DFT results

| compound | system | functional | remark | frozen-ion piezoelectric constant e33 [C/m2] | ion-relaxation contribution to e33 [C/m2] | clamped-ion elastic constant C33 [GPa] |
|---|---|---|---|---|---|---|
| polar orthorhombic (Pca21) Hf0.5Zr0.5O2 with Gd on 6.25% of the cation sites and compensating vacancies on 1.56% of the O sites | (001) thin film under -2% epitaxial strain, equal biaxial, one Hf15Zr15Gd2O63 SQS supercell, single-domain, Cartesian 1 along the longest lattice vector of the polar cell, 3 along +P with fluorite as the zero of polarization | r²SCAN+rVV10 | - | 0.64 | -1.68 | 446 |
| wurtzite GaN with Ca on 16.7% of the cation sites and Ti on 16.7% of the cation sites | stress-free, one quasi-random Ga32Ca8Ti8N48 cell, single domain | r²SCAN+rVV10 | - | -0.89 | 2.05 | 363 |
| polar orthorhombic (Pca21) HfO2 with Al on 6.25% of the cation sites, Y on 6.25% of the cation sites and compensating vacancies on 3.12% of the O sites | stress-free, one quasi-random Hf28Al2Y2O62 cell, single domain, axis 1 the long one and 3 along the polarization as counted from fluorite | r²SCAN+rVV10 | the polar phase is strongly distorted | 0.36 | -1.03 | 466 |
| yttrium-doped wurtzite GaN (16.7% of cation sites) | (0001) film, εxx = εyy = +1%, single SQS cell (Ga40Y8N48), single ferroelectric domain | r²SCAN+rVV10 | - | -0.81 | 2.37 | 377 |